Computed values

clean GaAs(001) beta2(2x4), reaction H2O(g) → OH* + H* (dissociative adsorption; OH goes to the Ga atom and H to the As atom) at a threefold atom at the trench's edge and the dimer atom that it bears (bare Ga and bare As), lateral cell area of 2.55 nm²; r2SCAN+rVV10 (remark: not checked against measurements); adsorption energy before reaction (negative if bound): -0.89 eV; reaction energy (from the separated reactants to the product): -0.62 eV
rhombohedral TiBaO3 (No. 160), interstitial ruthenium; r2SCAN meta-GGA; Bader charge of the Ru atom (defect charge 0): 0.49 e
H3O⁺-assisted hydrolysis of Si(OSiH3)(OH)2–OSiH3 (a cluster mimicking SiO2) at the Si–O bond in water, 1 explicit waters beyond the reactants, c(etchant) = 1 mol/L, associative; PBE0-D3(BJ)/SMD//B3LYP-D4 (remark: this method missed its lab check; with so few waters the barrier may be far off); Gibbs energy barrier at 25 °C (largest rise from the reactants or any minimum reached first): 81.9 kJ/mol; log10 of the Eyring rate per bond in s⁻¹ (25 °C, 1 mol/L of etchant): -1.6
zinc-blende SiGe (F-43m), Nb on Si's site, an ordered alloy, charge 0, spin 1/2, about D2d symmetry, nucleus: Si with 4 Ge at 2.40 Å, 3.95 Å from the atom with the most spin, mean of 4 alike; r2SCAN on HSE06 geometries (remark: the isotropic part lacks core polarization); isotropic ²⁹Si hyperfine coupling a: -1.39 MHz; axial ²⁹Si hyperfine coupling b (A∥ = a + 2b): 0.41 MHz
GaAlSb2 (P-4m2), Zn on Ga's site, an ordered alloy; r2SCAN+rVV10 with HSE06 band edges (remark: this method missed its lab check); highest stable charge: 0.00 e; lowest stable charge: -1 e
AlN (No. 186), Al knock-on, wurtzite lattice, 4 N nearest neighbours, simulation cell of 192 atoms at 0 K, initial velocity at roughly 3° to [0001] and 3° to the direction towards a bonded neighbour, along a line passing 0.1 Å from the N atom 1.9 Å in front; r2SCAN molecular dynamics; greatest kinetic energy of any other atom (after a recoil of 11.9 eV): 6.2 eV; greatest kinetic energy of any other atom (after a recoil of 14.3 eV): 7.8 eV; greatest kinetic energy of any other atom (after a recoil of 17.2 eV): 9.8 eV; greatest kinetic energy of any other atom (after a recoil of 20.6 eV): 12.2 eV; greatest kinetic energy of any other atom (after a recoil of 24.8 eV): 15.2 eV; greatest kinetic energy of any other atom (after a recoil of 29.7 eV): 18.8 eV
gas-phase abstraction pathway from IrH(PF3)4 + CH3 to Ir(PF3)4 + CH4; transition-state theory with Eckart tunneling on ωB97M-V//ωB97X-D3(BJ) (remark: not checked against measurements; overstated, as the saddle lies below the reactants; strong spin-orbit coupling is left out); log10 of the rate constant in cm³ molecule⁻¹ s⁻¹ (100 °C, high-pressure limit): -13.6; log10 of the rate constant in cm³ molecule⁻¹ s⁻¹ (200 °C, high-pressure limit): -13.5; log10 of the rate constant in cm³ molecule⁻¹ s⁻¹ (300 °C, high-pressure limit): -13.4; log10 of the rate constant in cm³ molecule⁻¹ s⁻¹ (400 °C, high-pressure limit): -13.4
fragmentation of surface-bound Mo(NH3)Br3 into surface-bound MoBr3 and NH3 on the (001) face of beta-Mo2N terminated by molybdenum and nitrogen; harmonic transition-state theory on r2SCAN+rVV10//rev-vdW-DF2 (remark: the same calculation in rev-vdW-DF2 missed its lab check on barriers; may include the slab's own magnetism; the barrier may be far too high, as the path may not begin at the reactant's lowest pose; a reactant or product has no intact minimum; further bonds break past the saddle); log10 of the forward rate constant in s⁻¹ (200 °C): 9.8; log10 of the forward rate constant in s⁻¹ (300 °C): 10.3; log10 of the forward rate constant in s⁻¹ (400 °C): 10.7
unsaturated bond on a Ga atom bonded to three N atoms, close to the interface of Al2SiO5 on GaN(0001), 0.9 Å into the GaN from interface 1, the Ga face, (0001), of GaN against Al2SiO5, total charge 0, reaction: among the atoms of Ga• + H2, a step that breaks H-H and forms Ga-H; r2SCAN meta-GGA (remark: one path at one site in one model; the end was held apart, and is no minimum; not checked against measurements); reaction energy (final less initial state): 0.43 eV
amorphous indium zinc oxide with an atomic In:Zn ratio of 1:3, O atom (bonded to 1 In and 3 Zn; to 1 In and 2 Zn without the defect; 2.68 Å from the defect) at an O vacancy with one H 2.5 Å away (charge -1; as H on metal; the missing O was bonded to 1 In and 3 Zn; the metals nearest to the vacant site are Zn at 1.5 Å, Zn at 1.7 Å, In at 2.1 Å, Zn at 2.1 Å and Zn at 3.1 Å); r2SCAN meta-GGA (remark: such values missed their lab check; a learned potential made the glass; it may ionize in a larger cell; metals trap two of the electrons, and in HSE06 such forms are almost never as stable as charge +1; the sign means little, as η is near 1); quadrupole coupling C_Q of ¹⁷O: 3.20 MHz; field-gradient asymmetry η: 0.91
amorphous oxide with a metal composition of In:Ga:Zn = 1:2:1, O atom (bonded to 1 In, 1 Ga and 1 Zn; 2.68 Å from the defect) at an O vacancy (charge +2; the missing O was bonded to 1 In, 1 Ga and 1 Zn; nearest metals In at 2.1 Å, Zn at 2.3 Å, Ga at 2.6 Å, Ga at 3.7 Å and Ga at 3.9 Å); r2SCAN meta-GGA (remark: not checked against measurements; a learned potential made the glass; without the cell's charged background, about 0.2 eV higher per unit of positive charge; with the core hole its sign may differ); initial-state O 1s binding-energy shift (relative to its element's mean in the defect-free film): -0.28 eV; initial-state O 1s binding-energy shift (relative to the same atom without the defect): 0.27 eV
reaction CH3C(O)OOH + Si(OH)3(SiH(SiH3)2) → CH3COOH + Si(OH)3(OSiH(SiH3)2) in water, 1 M undissociated species in pure water, implicit solvent only; LC-ωPBE-D3(BJ)/SMD//B3LYP-D4 (remark: checked against only a few measurements); Gibbs energy of reaction at 25 °C: -513.7 kJ/mol
dried amorphous SiO2, with strained, exposed Si and 1.4 free OH per nm², C atom (bonded to 3 H and C; one of 3 alike) of intact adsorbed (3-aminopropyl)triethoxysilane, coverage 0.69 per nm²; r2SCAN on r2SCAN+rVV10 geometries (remark: one small patch, and a learned potential made the glass; the surface is metastable, as it has a lower form); Bader charge of C (ground state): 0.06 e; Bader charge of C (with the core hole, counting its charge): -1.11 e; adsorbate's gain of Bader electrons with the core hole (which overstates the charge transfer): 0.05; range of the initial-state C 1s shifts over the like atoms (highest less lowest): 0.50 eV
amorphous oxide with a metal composition of In:Ga:Zn = 1:3:6, O atom (bonded to 2 Ga and 1 Zn at 1.85 to 2.02 Å) (the higher in coupling of 2 such), quenched structure 5, no defects; LAK on r2SCAN geometries (remark: such values missed their lab check; a learned potential made the glass); quadrupole coupling C_Q of ¹⁷O: 4.90 MHz
clean W(110) single-crystal surface, ordered monolayer of the carboxylic acid C8H8O2 (R-COOH → RCOO* + ½ H2, R = benzyl), molecules packed at 3.54 per nm², 1 to a cell; optB88-vdW on rev-vdW-DF2 geometries (remark: this kind of calculation missed its lab check; such changes were mostly too negative; noisy by about 0.05 eV); change in work function on coating: -1.70 eV
oxygen vacancy in amorphous In–Ga–O (In:Ga = 1:1), 180-atom cell, configuration 3; r2SCAN + transition-state theory (remark: a learned potential made the glass; not checked against measurements; corrected for the glass's own relaxation); log10 of the diffusivity's Arrhenius prefactor in cm²/s (charge +2, 100 to 400 °C): -0.5
silicon (100)-(2×1) surface with one NH2 group and one hydrogen atom per dimer and the groups lined up on one side of the row, band of the antisymmetric deformation of CH3 bonded to N (mixed with the antisymmetric deformation of CH3 bonded to C; 6 modes per cell) at the reacting site after the step N-H* + Hf(NEtMe)4 → N-Hf(NEtMe)3* + HNEtMe, A_cell = 1.2 nm²; rev-vdW-DF2 (remark: the product may have lower forms); harmonic wavenumber (intensity-weighted mean): 1435 cm-1
Al(C2H5)(hfac) adsorbed on Al/Cu-terminated θ-CuAl2(101), hfac: hexafluoroacetylacetonate; rev-vdW-DF2; net Bader charge on the adsorbate: -1.14 e; work function change on adsorption (one adsorbate per 1.88 nm²): 0.14 eV; highest harmonic wavenumber of the adsorbate: 3100 cm-1
Pd interstitial in a-Ti35Al15N50, relaxed from the largest voids, site-averaged; r2SCAN meta-GGA (remark: a learned potential made the glass); Bader charge of Pd (at rest): -0.52 e; Bader volume of Pd (at rest): 20.1 Å³; magnetic moment of Pd (at rest): 0 μB; distance from Pd to its nearest atom (at rest): 2.15 Å
H_i at the SiO2/Al0.25Ga0.75N interface for both polarities of Al0.25Ga0.75N, 1.0 Å deep in a-SiO2 beyond interface no. 1 (metal-polar Al0.25Ga0.75N(0001)), attached to 1 O at charge state +1, to 1 Ga at charge state -1; HISS (remark: one site in one model; shallow levels aren't counted); stable charge with the Fermi level at the VBM of Al0.25Ga0.75N: 1 e; stable charge with the Fermi level at the CBM of Al0.25Ga0.75N: -1 e
galena (PbS), substitutional barium impurity at the lead site; r2SCAN+rVV10 with HSE06 band edges (remark: this method missed its lab check); only stable charge: 0.00 e
amorphous gallium zinc oxide with an atomic Ga:Zn ratio of 1:2, Zn atom (bonded to 4 O; 3.13 Å from the defect) at an O vacancy (charge +2; the missing O was bonded to 2 Ga and 2 Zn; nearest metals Zn at 2.1 Å, Ga at 2.2 Å, Ga at 2.5 Å, Zn at 2.6 Å and Zn at 3.1 Å); r2SCAN meta-GGA (remark: not checked against measurements; a learned potential made the glass; includes a lasting rearrangement of the glass; without the cell's charged background, about 0.2 eV higher per unit of positive charge; with the core hole its sign may differ); initial-state Zn 1s binding-energy shift (relative to its element's mean in the defect-free film): -0.05 eV; initial-state Zn 1s binding-energy shift (relative to the same atom without the defect): 0.04 eV
amorphous In-Ga-Zn oxide (In:Ga:Zn = 10:1:1), Ga atom (with a share of the trapped electrons; neighbours O at 1.89, 1.89 and 1.94 Å; nearest metal In at 2.81 Å; 1.58 Å from the defect) at an O vacancy with one H 2.5 Å away (charge -1; as H on metal; the missing O was bonded to 3 In and 1 Ga; the metals nearest to the vacant site are Ga at 1.6 Å, In at 2.1 Å, In at 2.2 Å, In at 2.4 Å and In at 3.6 Å); HSE06 on r2SCAN geometries (remark: such values missed their lab check; a learned potential made the glass; the structure isn't a minimum in HSE06; metals trap two of the electrons, and in HSE06 such forms are almost never as stable as charge +1; the sign means little, as η is near 1); quadrupole coupling C_Q of ⁷¹Ga: -17.1 MHz; field-gradient asymmetry η: 0.92
dissociation of adsorbed C2H6 into adsorbed C2H5 and H on Mo/Si-terminated tetragonal MoSi2(110); harmonic transition-state theory on RPBE//rev-vdW-DF2; log10 of the backward rate constant in s⁻¹ (300 °C, per site at unit coverages): 9.3; log10 of the reaction probability per collision from the gas (300 °C): -12.9